Calculated properties

Task: estimate the r²SCAN ΔSCF result for a Zn atom (neighbours O at 1.88, 1.96, 1.97 and 2.02 Å; nearest metal Zn at 2.98 Å; 2.59 Å from the defect) at interstitial H (charge +1; as a hydroxyl; nearest metals Zn at 2.4 Å, In at 2.5 Å, Zn at 2.6 Å, In at 2.7 Å and Ga at 3.0 Å) in amorphous In-Ga-Zn oxide (In:Ga:Zn = 4:2:3) (remark: not checked against measurements; a learned potential made the glass; without the cell's charged background, about 0.2 eV higher per unit of positive charge).
Answer: E$_B$(Zn 2p) − ⟨E$_B$(Zn 2p, defect-free film)⟩ 0.44 eV

Task: estimate the HSE06 ΔSCF on r²SCAN geometries result for a Zn atom (neighbours O at 1.95, 2.03 and 2.09 Å; H at 1.53 Å; nearest metal Zn at 2.96 Å; 1.53 Å from the defect) at an O vacancy holding one H (charge -1; as H on metal; the missing O was bonded to 2 In and 1 Zn; nearest metals In at 1.6 Å, In at 1.8 Å, Zn at 2.2 Å, Zn at 2.6 Å and In at 3.4 Å) in InGaZnO$_4$ (amorphous, low density, 5.24 g/cm³) (remark: not checked against measurements; a learned potential made the glass; metals trap two of the electrons, and in HSE06 such forms are almost never as stable as charge +1; without the cell's charged background, about 0.2 eV higher per unit of positive charge).
Answer: E$_B$(Zn 2p) − ⟨E$_B$(Zn 2p, defect-free film)⟩ 0.12 eV

Q: What does HSE06 ΔSCF on r²SCAN geometries give for a Zn atom (neighbours O at 1.92, 1.93, 2.01 and 2.02 Å; nearest metal Zn at 2.83 Å; 2.23 Å from the defect) at interstitial H (charge +1; as a hydroxyl; nearest metals Zn at 2.2 Å, Ga at 2.4 Å, Zn at 2.4 Å, In at 2.6 Å and In at 2.8 Å) in amorphous indium gallium zinc oxide with an atomic ratio of In:Ga:Zn = 2:1:1 (remark: not checked against measurements; a learned potential made the glass; without the cell's charged background, about 0.2 eV higher per unit of positive charge)?
A: The E$_B$(Zn 2p) − ⟨E$_B$(Zn 2p, defect-free film)⟩ is 0.25 eV.

Task: estimate the r²SCAN ΔSCF result for a Zn atom (neighbours O at 1.88, 1.89 and 1.93 Å; nearest metal Ga at 2.77 Å; 2.05 Å from the defect) at an O vacancy (charge +2; the missing O was bonded to 1 In and 3 Zn; nearest metals Zn at 1.9 Å, Zn at 2.1 Å, In at 2.2 Å, Zn at 2.5 Å and Zn at 3.6 Å) in amorphous indium gallium zinc oxide with an atomic ratio of In:Ga:Zn = 1:1:4 (remark: not checked against measurements; a learned potential made the glass; without the cell's charged background, about 0.2 eV higher per unit of positive charge).
Answer: E$_B$(Zn 2p) − ⟨E$_B$(Zn 2p, defect-free film)⟩ 1.03 eV

Q: What does r²SCAN ΔSCF give for a Zn atom (neighbours O at 1.90, 1.94, 1.98 and 2.07 Å; nearest metal Zn at 2.92 Å) in amorphous indium gallium zinc oxide with an atomic ratio of In:Ga:Zn = 1:1:2 (defect-free, melt-quenched sample 2) (remark: not checked against measurements; a learned potential made the glass)?
A: The E$_B$(Zn 2p) − ⟨E$_B$(Zn 2p, defect-free film)⟩ is -0.52 eV.

Task: estimate the HSE06 ΔSCF on r²SCAN geometries result for a Zn atom (neighbours O at 2.03, 2.06, 2.08, 2.11 and 2.26 Å; nearest metal Zn at 2.98 Å) in amorphous gallium-zinc oxide (2:1 Ga:Zn) (defect-free, melt-quenched sample 2) (remark: not checked against measurements; a learned potential made the glass).
Answer: E$_B$(Zn 2p) − ⟨E$_B$(Zn 2p, defect-free film)⟩ -0.15 eV

Q: What does LAK ΔSCF on r²SCAN geometries give for a random atom in amorphous gallium-zinc oxide (5:1 Ga:Zn) (defect-free) (remark: not checked against measurements; a learned potential made the glass)?
A: The shift in Zn 2p core-electron binding energy (ΔCEBE) from the Zn average of the film without defects, maximum of 4 sites is -0.13 eV and the 1-sigma scatter of the zinc 2p core-electron binding energy shift (ΔCEBE) across 4 sites is 0.20 eV.

Task: estimate the LAK ΔSCF on r²SCAN geometries result for a Zn atom (neighbours O at 1.85, 1.89 and 1.96 Å; nearest metal Zn at 2.98 Å; 2.19 Å from the defect) at an O vacancy (charge +2; the missing O was bonded to 1 In and 2 Zn; nearest metals Zn at 2.2 Å, In at 2.6 Å, Zn at 2.9 Å, Zn at 3.2 Å and In at 3.2 Å) in amorphous indium gallium zinc oxide with an atomic ratio of In:Ga:Zn = 3:1:2 (remark: not checked against measurements; a learned potential made the glass; without the cell's charged background, about 0.2 eV higher per unit of positive charge).
Answer: E$_B$(Zn 2p) − ⟨E$_B$(Zn 2p, defect-free film)⟩ 0.77 eV

Q: What does LAK ΔSCF on r²SCAN geometries give for a Zn atom (with a share of the trapped electrons; neighbours O at 1.98, 1.99 and 2.00 Å; nearest metal In at 2.60 Å; 2.25 Å from the defect) at interstitial H (charge -1; as a hydroxyl; nearest metals Zn at 2.3 Å, Zn at 2.3 Å, Zn at 2.6 Å, Zn at 2.7 Å and Zn at 2.9 Å) in amorphous indium-zinc oxide (1:5 In:Zn) (remark: not checked against measurements; a learned potential made the glass; it may ionize in a larger cell; metals trap two of the electrons, and in HSE06 such forms are almost never as stable as charge +1; without the cell's charged background, about 0.2 eV higher per unit of positive charge)?
A: The E$_B$(Zn 2p) − ⟨E$_B$(Zn 2p, defect-free film)⟩ is -0.33 eV.

Q: What does r²SCAN ΔSCF give for a nitrogen-on-oxygen substitution next to the lithium interstitial in B4 ZnO (charge 0, atom: Zn with 3 O at 1.94 to 2.04 Å, 1 N at 1.96 Å and 1 Li at 2.40 Å, 2.0 Å from the defect) (remark: such values missed their lab check, which had only other elements)?
A: The Zn 2p core-level shift (CLS) referenced to the ideal bulk crystal is -0.22 eV, the initial-state Zn 2p binding-energy shift with respect to the pristine crystal is 0.10 eV and the final-state relaxation contribution to the Zn 2p BE shift from the perfect-lattice value is -0.32 eV.

Q: What does HSE06 ΔSCF on r²SCAN geometries give for a Zn atom (neighbours O at 1.95, 1.98, 2.05 and 2.07 Å; nearest metal In at 3.11 Å) in amorphous indium gallium zinc oxide with an atomic ratio of In:Ga:Zn = 1:3:6 (defect-free, melt-quenched sample 3) (remark: not checked against measurements; a learned potential made the glass)?
A: The E$_B$(Zn 2p) − ⟨E$_B$(Zn 2p, defect-free film)⟩ is -0.26 eV.

Q: What does r²SCAN ΔSCF give for a Zn atom (neighbours O at 1.87, 1.93, 2.04 and 2.14 Å; nearest metal Ga at 2.83 Å; 2.54 Å from the defect) at an O vacancy (charge +2; the missing O was bonded to 1 Ga and 2 Zn; nearest metals Zn at 2.1 Å, Ga at 2.5 Å, Zn at 2.5 Å, Ga at 2.6 Å and Ga at 3.7 Å) in amorphous gallium-zinc oxide (1:2 Ga:Zn) (remark: not checked against measurements; a learned potential made the glass; without the cell's charged background, about 0.2 eV higher per unit of positive charge)?
A: The E$_B$(Zn 2p) − ⟨E$_B$(Zn 2p, defect-free film)⟩ is 0.54 eV.

Task: estimate the HSE06 ΔSCF on r²SCAN geometries result for a Zn atom (neighbours O at 1.91, 1.94, 1.96 and 2.15 Å; nearest metal Ga at 2.90 Å; 3.14 Å from the defect) at an O vacancy (charge +2; the missing O was bonded to 3 Ga; nearest metals Ga at 2.0 Å, Ga at 2.1 Å, Ga at 2.2 Å, Zn at 2.7 Å and Zn at 3.1 Å) in amorphous indium gallium zinc oxide with an atomic ratio of In:Ga:Zn = 1:2:1 (remark: not checked against measurements; a learned potential made the glass; without the cell's charged background, about 0.2 eV higher per unit of positive charge).
Answer: E$_B$(Zn 2p) − ⟨E$_B$(Zn 2p, defect-free film)⟩ -0.26 eV

Task: estimate the HSE06 ΔSCF on r²SCAN geometries result for a Zn atom (neighbours O at 2.01, 2.02, 2.06 and 2.23 Å; H at 1.78 Å; nearest metal In at 2.97 Å; 1.78 Å from the defect) at interstitial H (charge -1; as H on metal; nearest metals Zn at 1.8 Å, In at 1.9 Å, Ga at 2.7 Å, In at 3.2 Å and Ga at 3.2 Å) in amorphous indium gallium zinc oxide with an atomic ratio of In:Ga:Zn = 1:3:2 (remark: not checked against measurements; a learned potential made the glass; usually not the lowest form at this charge; without the cell's charged background, about 0.2 eV higher per unit of positive charge).
Answer: E$_B$(Zn 2p) − ⟨E$_B$(Zn 2p, defect-free film)⟩ -0.42 eV

Task: estimate the r²SCAN ΔSCF result for a Zn atom (neighbours O at 1.94, 2.10 and 2.13 Å; H at 1.68 Å; nearest metal Zn at 2.71 Å; 1.68 Å from the defect) at interstitial H (charge -1; as H on metal; nearest metals Zn at 1.7 Å, Zn at 2.0 Å, Zn at 2.2 Å, Zn at 3.0 Å and Ga at 3.2 Å) in amorphous gallium-zinc oxide (1:5 Ga:Zn) (remark: not checked against measurements; a learned potential made the glass; usually not the lowest form at this charge; without the cell's charged background, about 0.2 eV higher per unit of positive charge).
Answer: E$_B$(Zn 2p) − ⟨E$_B$(Zn 2p, defect-free film)⟩ 0.03 eV

Task: estimate the r²SCAN ΔSCF result for a Zn atom (neighbours O at 1.97, 2.00 and 2.07 Å; H at 1.65 Å; nearest metal Zn at 2.67 Å; 1.65 Å from the defect) at interstitial H (charge -1; as H on metal; nearest metals Zn at 1.6 Å, In at 1.9 Å, Zn at 2.4 Å, Zn at 2.7 Å and In at 2.8 Å) in amorphous In-Zn oxide (In:Zn = 1:1) (remark: not checked against measurements; a learned potential made the glass; usually not the lowest form at this charge; without the cell's charged background, about 0.2 eV higher per unit of positive charge).
Answer: E$_B$(Zn 2p) − ⟨E$_B$(Zn 2p, defect-free film)⟩ 0.23 eV

Q: What does HSE06 ΔSCF on r²SCAN geometries give for a Zn atom (neighbours O at 1.96, 2.04 and 2.04 Å; H at 1.75 Å; nearest metal In at 3.01 Å; 1.75 Å from the defect) at an O vacancy holding two H (charge 0; as two H on metals; the missing O was bonded to 2 In, 1 Ga and 1 Zn; nearest metals Ga at 2.0 Å, In at 2.4 Å, Zn at 2.4 Å, In at 2.5 Å and In at 3.2 Å) in amorphous indium gallium zinc oxide with an atomic ratio of In:Ga:Zn = 4:1:1 (remark: not checked against measurements; a learned potential made the glass)?
A: The E$_B$(Zn 2p) − ⟨E$_B$(Zn 2p, defect-free film)⟩ is 0.40 eV.

Q: What does LAK ΔSCF on r²SCAN geometries give for a Zn atom (neighbours O at 2.03, 2.04, 2.08 and 2.20 Å; H at 1.74 Å; nearest metal Zn at 2.87 Å; 1.74 Å from the defect) at an O vacancy holding one H (charge +1; as H on metal; the missing O was bonded to 2 In and 2 Zn; nearest metals In at 2.1 Å, Zn at 2.2 Å, Zn at 2.6 Å, In at 2.6 Å and Zn at 3.3 Å) in amorphous indium-zinc oxide (2:1 In:Zn) (remark: not checked against measurements; a learned potential made the glass; without the cell's charged background, about 0.2 eV higher per unit of positive charge)?
A: The E$_B$(Zn 2p) − ⟨E$_B$(Zn 2p, defect-free film)⟩ is 0.00 eV.

Q: What does LAK ΔSCF on r²SCAN geometries give for a Zn atom (neighbours O at 1.88, 1.98 and 2.01 Å; H at 1.61 Å; nearest metal Zn at 3.15 Å; 1.61 Å from the defect) at an O vacancy holding one H (charge +1; as H on metal; the missing O was bonded to 1 Ga and 3 Zn; nearest metals Zn at 1.7 Å, Zn at 1.8 Å, Zn at 2.6 Å, Ga at 3.2 Å and Ga at 3.2 Å) in amorphous gallium-zinc oxide (1:1 Ga:Zn) (remark: not checked against measurements; a learned potential made the glass; includes a lasting rearrangement of the glass; without the cell's charged background, about 0.2 eV higher per unit of positive charge)?
A: The E$_B$(Zn 2p) − ⟨E$_B$(Zn 2p, defect-free film)⟩ is 0.08 eV.

Q: What does LAK ΔSCF on r²SCAN geometries give for a Zn atom (neighbours O at 1.89, 1.99 and 2.00 Å; H at 1.71 Å; nearest metal Zn at 2.72 Å; 1.71 Å from the defect) at an O vacancy holding one H (charge -1; as H on metal; the missing O was bonded to 1 In and 3 Zn; nearest metals Zn at 2.0 Å, Zn at 2.1 Å, Zn at 2.4 Å, In at 2.5 Å and Zn at 3.1 Å) in amorphous indium-zinc oxide (1:3 In:Zn) (remark: not checked against measurements; a learned potential made the glass; it may ionize in a larger cell; metals trap two of the electrons, and in HSE06 such forms are almost never as stable as charge +1; includes a lasting rearrangement of the glass; without the cell's charged background, about 0.2 eV higher per unit of positive charge)?
A: The E$_B$(Zn 2p) − ⟨E$_B$(Zn 2p, defect-free film)⟩ is 0.05 eV.

Q: What does LAK ΔSCF on r²SCAN geometries give for a Zn atom (neighbours O at 1.89, 1.96, 1.97 and 1.98 Å; nearest metal In at 2.91 Å) in amorphous In-Ga-Zn oxide (In:Ga:Zn = 10:1:1) (defect-free, quenched sample 3) (remark: not checked against measurements; a learned potential made the glass)?
A: The E$_B$(Zn 2p) − ⟨E$_B$(Zn 2p, defect-free film)⟩ is -0.01 eV.

Task: estimate the HSE06 ΔSCF on r²SCAN geometries result for a Zn atom (with a share of the trapped electrons; neighbours O at 1.94, 2.03 and 2.05 Å; nearest metal In at 2.80 Å; 1.71 Å from the defect) at an O vacancy (charge 0; the missing O was bonded to 1 In, 1 Ga and 2 Zn; nearest metals Zn at 1.7 Å, In at 1.7 Å, Ga at 2.0 Å, Zn at 2.4 Å and Zn at 3.5 Å) in amorphous indium gallium zinc oxide with an atomic ratio of In:Ga:Zn = 2:1:3 (remark: not checked against measurements; a learned potential made the glass; it may ionize in a larger cell; includes a lasting rearrangement of the glass).
Answer: E$_B$(Zn 2p) − ⟨E$_B$(Zn 2p, defect-free film)⟩ 0.08 eV

Q: What does PBEsol ΔSCF on r²SCAN geometries give for an antimony-on-tin substitution next to a zinc-on-tin substitution in rutile SnO$_2$ (P4$_2$/mnm) (charge -1, atom: Zn with 6 O at 2.07 to 2.18 Å, part of the defect) (remark: such values missed their lab check, which had only other elements)?
A: The Zn 2p core-level binding energy shift relative to substitutional Zn on the Sn site in charge state -2 is 0.52 eV.

Task: estimate the PBEsol ΔSCF on HSE06 geometries result for a Zn atom (bonded to 4 O at 1.91 to 2.10 Å; 2.7 Å from the defect's centre; 0.4 Å into the amorphous InGaZnO4 from the interface) at an O vacancy with added 2 H (charge +4; 0.8 Å into the amorphous SiO2 from the interface) in a stack of amorphous SiO2 on amorphous InGaZnO4 (remark: atoms' shifts narrowly missed their lab check; one small model of the interface; includes a wider rearrangement of the stack; the passivant doesn't stay bonded at the defect).
Answer: ΔE$_B$(Zn 2p) relative to the same atom in the defect-free system 1.12 eV, initial-state contribution to the Zn 2p core-level shift relative to the same atom without the defect 1.17 eV and final-state contribution to the Zn 2p core-level shift relative to the same atom without the defect -0.05 eV

Task: estimate the HSE06 ΔSCF on r²SCAN geometries result for the metal atom (of those within 4 Å) whose 1s level changes most at interstitial H (charge +1) in amorphous In-Zn oxide (In:Zn = 1:2) (remark: not checked against measurements; a learned potential made the glass; without the cell's charged background, about 0.2 eV higher per unit of positive charge; some sites aren't minima in HSE06; some sites include a lasting rearrangement of the glass).
Answer: site-averaged Zn 2p CLS (4 Zn sites, site BE minus mean Zn BE in the defect-free film) 0.39 eV, Zn 2p binding energy minus its mean value in the defect-free film (minimum over 4 Zn sites) -0.02 eV and highest zinc 2p binding-energy shift among the 4 sites occupied by zinc, with that element's mean in the defect-free film taken as zero 0.56 eV

Task: estimate the HSE06 ΔSCF on r²SCAN geometries result for a Zn atom (with a share of the trapped electrons; neighbours O at 1.88, 1.92, 1.98 and 2.06 Å; nearest metal In at 2.99 Å; 2.23 Å from the defect) at an O vacancy (charge 0; the missing O was bonded to 3 In and 1 Zn; nearest metals In at 1.7 Å, In at 1.9 Å, Zn at 2.2 Å, In at 2.7 Å and In at 3.5 Å) in amorphous In-Ga-Zn oxide (In:Ga:Zn = 5:1:3) (remark: not checked against measurements; a learned potential made the glass).
Answer: E$_B$(Zn 2p) − ⟨E$_B$(Zn 2p, defect-free film)⟩ 0.09 eV

Task: estimate the r²SCAN ΔSCF result for a Zn atom (neighbours O at 1.95, 1.99, 2.03 and 2.05 Å; nearest metal In at 3.02 Å; 2.24 Å from the defect) at interstitial H (charge +1; as a hydroxyl; nearest metals Zn at 2.2 Å, Zn at 2.5 Å, In at 2.6 Å, In at 2.7 Å and Ga at 2.9 Å) in amorphous In-Ga-Zn oxide (In:Ga:Zn = 5:1:6) (remark: not checked against measurements; a learned potential made the glass; without the cell's charged background, about 0.2 eV higher per unit of positive charge).
Answer: E$_B$(Zn 2p) − ⟨E$_B$(Zn 2p, defect-free film)⟩ 0.36 eV

Q: What does r²SCAN ΔSCF on HSE06 geometries give for a Zn atom (bonded to 5 O at 1.97 to 2.28 Å; 6.8 Å into the amorphous InGaZnO4 from the interface) in a stack of bilayer of a-Al$_2$O$_3$ on top of a-InGaZnO$_4$ (remark: atoms' shifts narrowly missed their lab check; one small model of the interface)?
A: The Zn 2p core-level shift with respect to the mean binding energy in the a-InGaZnO$_4$ interior is -0.42 eV.

Task: estimate the PBEsol ΔSCF on HSE06 geometries result for a Zn atom (bonded to 4 O at 1.92 to 2.15 Å; 6.9 Å into the amorphous InGaZn4O7 from the interface) in a stack of bilayer of a-Al$_2$O$_3$ on top of a-InGaZn$_4$O$_7$ (remark: atoms' shifts narrowly missed their lab check; one small model of the interface).
Answer: Zn 2p core-level shift with respect to the mean binding energy in the a-InGaZn$_4$O$_7$ interior -0.27 eV, ΔE$_B$(Zn 2p, initial state) relative to the amorphous InGaZn$_4$O$_7$ interior mean -0.26 eV and screening contribution to the Zn 2p binding energy shift relative to the average in the amorphous InGaZn$_4$O$_7$ interior -0.01 eV